{"formula": "GaP (F-43m) with Se on 3.12% of the P sites (7.7×10²⁰ cm⁻³)", "case": "periodic array of neutral dopants, at the undoped r2SCAN lattice, no spin-orbit coupling", "xc": "r2SCAN", "remark": "not checked against measurements", "position of the L conduction-band minimum relative to Ec before doping [eV]": 0.184, "change from undoped to doped in the band-edge-referenced energy of the L conduction valley [eV]": 0.035, "Γ-valley energy relative to the conduction band minimum in the undoped host [eV]": 0.486, "Gamma-valley energy shift with respect to the CB edge due to doping [eV]": -0.008}
{"formula": "polar Pca2₁ HfO₂ with cation-site fractions of 6.25% Y and 6.25% Nb", "case": "(001) film at 0% biaxial strain, one quasi-random Hf28Y2Nb2O64 cell, uniform polarization reversal with the polar and spacer layers swapping roles", "xc": "LDA", "remark": "the same calculation in r2SCAN+rVV10 missed its lab check; real films switch at far lower fields", "Ec,int from the path's maximum slope, forward direction [MV/cm]": 14.7, "theoretical intrinsic coercivity from the steepest slope of the polarization-reversal path, backward [MV/cm]": 15.0}
{"formula": "bare (110)-oriented copper surface", "case": "ordered monolayer of the carboxylic acid C5H10O2 (R-COOH → RCOO* + ½ H2, R = butyl), 4.46 molecules per nm², 2 per cell", "xc": "optB88-vdW on rev-vdW-DF2 geometries", "remark": "not checked against measurements; a thicker slab binds a little more weakly", "monolayer formation energy per molecule from the uncoated substrate and the vapor (negative values favorable) [eV]": -1.65}
{"formula": "layer of SiO₂ on top of Si₃N₄", "case": "Si atom (bonded to 3 O at 1.65 to 1.67 Å and 1 Si at 2.38 Å; 1.4 Å from the defect's centre; 1.6 Å into the amorphous SiO2 from the interface) at an O vacancy (charge 0; 0.4 Å into the amorphous SiO2 from the interface) in a stack", "xc": "HSE06 ΔSCF", "remark": "atoms' shifts narrowly missed their lab check; one small model of the interface; the frozen core made Si's shifts 12% too large in test molecules", "ΔEB(Si 2p) relative to the same atom in the defect-free system [eV]": -0.78}
{"formula": "zinc-blende ZnSe", "sg": "F-43m", "case": "Al on Zn's site next to interstitial H, charge 0, C3v symmetry", "xc": "r2SCAN", "Al-H bond distance at the defect in the 64-site cell with one k-point [Å]": 1.620, "total magnetic moment (spin contribution) [μB]": 0}
{"formula": "single In-for-Si substitution in the surface plane of Ti₅Si₃(0001) with mixed Si/Ti termination", "case": "In relaxes off the site", "xc": "rev-vdW-DF2", "remark": "this method missed its lab check on pure metals; reference state: run without spin, though it may be magnetic", "solute segregation energy (zero at the corresponding site 5.1 Å deep, negative where this site is more stable) [eV]": -1.16}
{"formula": "gaseous Mo(OH)4", "case": "name: tetrahydroxomolybdenum", "xc": "G0W0@ωB97X-D3(BJ)//ωB97X-D3(BJ)", "remark": "not checked against measurements", "binding energy of occupied level 1, counted from the highest, with levels of like energy grouped [eV]": 8.0, "binding energy of occupied level 2, counted from the highest, with levels of like energy grouped [eV]": 8.5, "binding energy of occupied level 3, counted from the highest, with levels of like energy grouped [eV]": 11.3, "binding energy of occupied level 4, counted from the highest, with levels of like energy grouped [eV]": 11.7, "binding energy of occupied level 5, counted from the highest, with levels of like energy grouped [eV]": 12.2, "binding energy of occupied level 6, counted from the highest, with levels of like energy grouped [eV]": 12.5}
{"formula": "alpha-quartz silica", "sg": "P3₂21, no. 154", "case": "Te incorporated on the O sublattice, charge +1, spin 1/2, about C1 symmetry, nucleus: O with 2 Si at 1.59 to 1.63 Å, 3.19 Å from the atom with the most spin", "xc": "PBEsol on HSE06 geometries", "¹⁷O hyperfine coupling (Axx + Ayy + Azz)/3 [MHz]": -0.48, "A_dip(¹⁷O) (A∥ = A_iso + 2A_dip) [MHz]": -3.03, "¹⁷O NQCC [MHz]": -4.93, "atomic spin population (Voronoi partitioning) [electrons]": 0.021}
{"formula": "gas-phase dissociative ionization e⁻ + WCl5(OtBu) → WCl4(OtBu)⁺ + Cl + 2 e⁻", "xc": "r²SCAN-D4//ωB97X-D3(BJ)", "remark": "not checked against measurements", "0 K thermochemical threshold energy [eV]": 10.11}
{"formula": "bare (111)-oriented rhodium surface", "case": "ordered monolayer of the thiol C6H5F9S (R-SH → RS* + ½ H2, R = 1H,1H,2H,2H-perfluorohexyl), 3.22 molecules per nm², 2 per cell", "xc": "BEEF-vdW on rev-vdW-DF2 geometries", "remark": "this kind of calculation missed its lab check; such changes were mostly too negative", "ΔΦ [eV]": 0.03}
{"formula": "Ir₆₅Ta₃₅ (amorphous)", "case": "melt-quenched, atoms at rest", "xc": "r²SCAN + Kubo-Greenwood on PBEsol geometries", "remark": "this method missed its lab check on glasses; a learned potential made the glass", "zero-temperature resistivity [μΩ cm]": 197}
{"formula": "bare Au(111)", "case": "ordered monolayer of the alkyne C6H10 (R-C≡CH → RCC* + ½ H2, R = butyl), 4.58 molecules per nm², 1 per cell", "xc": "BEEF-vdW on rev-vdW-DF2 geometries", "remark": "this kind of calculation missed its lab check; such changes were mostly too negative; without the herringbone reconstruction", "ΔΦ [eV]": -1.99}
{"formula": "Ir(100) slab, initially bare, with I surface coverage of 0.9 atoms per square nanometre", "case": "reaction 1/2 I2(g) → I(surface), 1.18 nm² cell", "xc": "rev-vdW-DF2//r²SCAN+rVV10", "remark": "r2SCAN+rVV10 missed its lab check", "mean differential reaction energy over the range from zero to this coverage [eV]": -2.43}
{"formula": "elementary step MoF₆* → MoF₅* + F* on CO-covered Mo(110) with 10.7 preadsorbed CO per nm²", "case": "1.12 nm² cell", "xc": "rev-vdW-DF2", "remark": "this method missed its lab check on clean surfaces' barriers", "barrier height from the adsorbed reactant to the transition state [eV]": 0.28}
{"formula": "magnesium oxide", "sg": "Fm3̄m, no. 225", "case": "Pb incorporated on the Mg sublattice, net spin 1 μB at charge +1 and 0 μB at charge 0", "xc": "HSE06", "remark": "such energies were too low in their lab check", "vertical transition energy for radiative electron capture, initial charge state +1 [eV]": 2.21, "vertical optical transition energy for electron ionization at q = 0 [eV]": 4.60, "Eem for hole capture at q = 0 (vertical, if radiative) [eV]": 1.94, "vertical photoionization energy for hole emission from charge state +1 [eV]": 4.33}
{"formula": "hydroxylated (11̄02)-oriented α-Al₂O₃ slab with 4.1 singly coordinated and 4.1 bridging OH groups per nm²", "case": "surface Al atom (bonded to 5 O, and to O of the adsorbate; 1.7 Å below the adsorbate-free surface's top heavy atom) beside intact adsorbed acetic acid, coverage 0.82 per nm²", "xc": "PBEsol ΔSCF on r²SCAN+rVV10 geometries", "remark": "its calibration, in a metal, may not carry over; a bond of the surface opens", "BE(Al 2p3/2) relative to E_vac of the surface prior to adsorption (single-line experimental calibration) [eV]": 78.65}
{"formula": "amorphous gallium-zinc oxide (1:2 Ga:Zn)", "case": "Ga atom (with a share of the trapped electrons; neighbours O at 1.91 and 1.93 Å; nearest metal Zn at 2.57 Å; 2.3 Å from the defect) at an O vacancy holding one H (charge -1; as H on metal; the missing O was bonded to 1 Ga and 3 Zn; nearest metals Zn at 1.8 Å, Zn at 1.9 Å, Ga at 2.3 Å, Zn at 2.4 Å and Zn at 3.3 Å)", "xc": "r2SCAN", "remark": "such values missed their lab check; a learned potential made the glass; metals trap two of the electrons, and in HSE06 such forms are almost never as stable as charge +1; includes a lasting rearrangement of the glass", "⁷¹Ga C_Q [MHz]": 47.9, "electric field gradient asymmetry parameter": 0.82}
{"formula": "H interstitial near the interface between HfO₂ and In-terminated InP(001)", "case": "6.2 Å into the InP from interface 2, the lower cation-terminated (001) face of InP against HfO2, bonded to 1 P at charge +1, bonded to 1 In at charge -1", "xc": "r2SCAN", "remark": "one site in one model; shallow levels aren't counted; its depth differs with its charge", "stable charge state across the InP band gap [e]": 1}
{"formula": "near-interface V_S–N defect in an a-HfO₂/ML MoS₂ stack", "case": "1.5 Å into the monolayer MoS2 from interface 1", "xc": "HSE06+D3(BJ)", "remark": "one site in one model; not checked against measurements", "ΔE of passivation with a N₂ molecular reference at EF = E_midgap(1L MoS₂), negative = exothermic [eV]": -1.16, "passivation reaction energy (negative if exothermic) from NH3, releasing 3/2 H2 (Fermi level at mid-gap of monolayer MoS2) [eV]": -0.04}
{"formula": "amorphous indium-zinc oxide (2:1 In:Zn)", "case": "O atom (bonded to 1 In and 3 Zn; 2.75 Å from the defect) at interstitial H (charge +1; as a hydroxyl; nearest metals Zn at 2.3 Å, Zn at 2.4 Å, In at 2.7 Å, Zn at 2.9 Å and In at 2.9 Å)", "xc": "LAK on r²SCAN geometries", "remark": "such values missed their lab check; a learned potential made the glass", "electric quadrupole coupling constant C_Q of the O-17 nucleus [MHz]": 4.05}
{"formula": "zircon-type ZrSiO₄", "case": "H–F defect pair (Hᵢ–F_O), charge -1, spin 1/2, about C1 symmetry, nucleus: O with 1 Si at 1.65 Å and 2 Zr at 2.17 to 2.25 Å, 4.49 Å from the atom with the most spin", "xc": "DD-PBE0 on HSE06 geometries", "remark": "the sign means little, as η is near 1", "¹⁷O NQCC [MHz]": 3.18}
{"formula": "HZO", "sg": "P2₁, no. 4", "case": "Ag incorporated on the Zr sublattice, an ordered alloy", "xc": "HSE06", "remark": "less sure for a partly filled d or f shell; the host's gap may be too narrow", "transition level ε(+/-) measured from the VBM [eV]": 1.28, "transition level ε(+/-) measured down from the CBM [eV]": 4.45, "transition level ε(-/2-) measured from the VBM [eV]": 1.76, "transition level ε(-/2-) measured down from the CBM [eV]": 3.97, "transition level ε(2-/3-) measured from the VBM [eV]": 2.81, "transition level ε(2-/3-) measured down from the CBM [eV]": 2.93}
{"formula": "monoclinic zirconia", "case": "Co incorporated on the Zr sublattice, charge +2, spin 5/2, about C1 symmetry, nucleus: O with 1 Co at 1.73 Å and 2 Zr at 2.26 Å, 1.73 Å from the atom with the most spin", "xc": "HSE06", "remark": "a lower, rearranged state exists; the ground state is unsure", "¹⁷O hyperfine coupling (Axx + Ayy + Azz)/3 [MHz]": -9.32, "A_dip(¹⁷O) (A∥ = A_iso + 2A_dip) [MHz]": -6.83, "¹⁷O NQCC [MHz]": -3.99, "asymmetry parameter η": 0.89, "atomic spin population (Voronoi partitioning) [electrons]": 0.348, "atomic s spin population ρs (PAW sphere) [electrons]": 0.008}
{"formula": "reaction Ti(N(CH3)2)2Cl2* → Ti(N(CH3)2)Cl2* + N(CH3)2* on Si-terminated C54-TiSi2(111) precovered with 17.6 Ti per nm²", "case": "1.36 nm² cell", "xc": "harmonic transition-state theory on rev-vdW-DF2", "remark": "this method missed its lab check on clean surfaces' barriers; the program warned about an electronic state; may be too fast, as any rise to the separated fragments isn't counted", "log10 of the reaction probability per incident gas molecule at 300 °C": 0.0}
{"formula": "protonolysis reaction GaF₃(g) + CH₃SH(g) → Ga(CH₃S)F₂(g) + HF(g)", "xc": "transition-state theory with Eckart tunneling on PW6B95-D3(BJ)//ωB97X-D3(BJ)", "remark": "the same calculation in ωB97M-V missed its lab check on rates; overstated, as the saddle lies below the reactants", "log10 of the high-pressure-limit rate constant (cm³ molecule⁻¹ s⁻¹) at 100 °C": -9.5, "log10 of the high-pressure-limit rate constant (cm³ molecule⁻¹ s⁻¹) at 200 °C": -9.8, "log10 of the high-pressure-limit rate constant (cm³ molecule⁻¹ s⁻¹) at 300 °C": -10.3, "log10 of the high-pressure-limit rate constant (cm³ molecule⁻¹ s⁻¹) at 400 °C": -10.7}
{"formula": "titanium aluminide", "sg": "P4/mmm, no. 123", "case": "L10 structure, under a constant hydrostatic tension of 2 GPa, in tension along [001], other stresses relaxed, stress and strain counted from the hydrostatic state", "xc": "RPBE", "remark": "past the first instability in r2SCAN", "σ_true at 35% tensile strain [GPa]": 24.3, "σ_true at 37.5% tensile strain [GPa]": 24.2, "σ_true at 40% tensile strain [GPa]": 23.9, "σ_true at 42.5% tensile strain [GPa]": 23.4}
{"formula": "amorphous Ga-Zn oxide (Ga:Zn = 2:1)", "case": "Zn atom (bonded to 4 O; 2.63 Å from the defect) at an O vacancy with one H 3.5 Å away (charge -1; as H on metal; the missing O was bonded to 2 Ga and 1 Zn; the metals nearest to the vacant site are Ga at 1.3 Å, Ga at 1.8 Å, Zn at 2.1 Å, Ga at 3.2 Å and Ga at 3.5 Å)", "xc": "r2SCAN", "remark": "such values missed their lab check; a learned potential made the glass; metals trap two of the electrons", "⁶⁷Zn NQCC (C_Q) [MHz]": 28.4, "electric field gradient asymmetry parameter": 0.40}
{"formula": "dissociation of adsorbed N₂H₄ into 2 adsorbed NH₂ on Ru(101̄5) with 8.9 preadsorbed NH per nm²", "case": "1.35 nm² cell", "xc": "rev-vdW-DF2", "remark": "the layer rearranges into a higher form than its reference, and a lower one may exist", "breaking N–N bond length in the transition state [Å]": 1.84, "absolute value of the transition-state imaginary frequency, frozen slab [1/cm]": 425, "net QTAIM charge on the adsorbate in the transition state [e]": -0.13, "ΔZPE‡ (forward) [eV]": -0.11}
{"formula": "Si₀.₅Ge₀.₅(100)(2×1) surface with one chlorine atom bonded to each end of every dimer", "case": "C atom (in C2H5; bonded to 2 H and C, and to Si of the surface) of reacted AlEt3 (split into C4H10AlCl (with Cl from the slab, with no bond to the surface) and C2H5 (on Si)), coverage 0.82 per nm²", "xc": "HSE06 ΔSCF on r²SCAN+rVV10 geometries", "remark": "not checked against measurements; one random arrangement of the alloy; other products may be lower", "ΔEB(C 1s) with C bonded to 2 H, C and Al in gas-phase AlEt3 as zero [eV]": -0.04}
{"formula": "a parallel bilayer of MgCl2 on PtSe2 in AbC BcA stacking", "case": "sites lettered from the bottom, anions in capitals, strained to a common lattice", "xc": "r²SCAN+rVV10", "remark": "not checked against measurements", "calculated band gap [eV]": 1.6}
{"formula": "amorphous In-Ga-Zn oxide (In:Ga:Zn = 3:2:1)", "case": "In atom (bonded to 6 O; 3.84 Å from the defect) at an O vacancy holding one H (charge -1; as H on metal; the missing O was bonded to 2 In and 1 Ga; nearest metals Ga at 1.7 Å, In at 1.8 Å, In at 2.2 Å, Ga at 3.1 Å and Ga at 3.4 Å)", "xc": "HSE06 on r²SCAN geometries", "remark": "such values missed their lab check, which had only other elements; a learned potential made the glass; it may ionize in a larger cell; metals trap two of the electrons, and in HSE06 such forms are almost never as stable as charge +1", "C_Q(¹¹⁵In) [MHz]": -138}
{"formula": "polar o-HfO₂ with 6.25% of the cations replaced by Y and 1.56% of the O sites left vacant as compensation", "case": "(001) film at -2% biaxial strain, one quasi-random Hf30Y2O63 cell, uniform polarization reversal through the tetragonal structure", "xc": "HSE06 on r²SCAN+rVV10 geometries", "calculated band gap (at the transition state) [eV]": 5.5}